First-principles data

[r²SCAN+SOC] PbNbF6 (Fm-3m): average volume per atom = 22.1 Å3/atom
[PET-OMat-S (machine-learned potential)] Zr2Sn (P63/mmc): average volume per atom = 22.3 Å3/atom